Zn2Au4Cu3 in C2/m by r2SCAN meta-GGA → shortest Cu–Zn distance 2.61 Å, shortest Cu–Au distance 2.65 Å, shortest Au–Zn distance 2.66 Å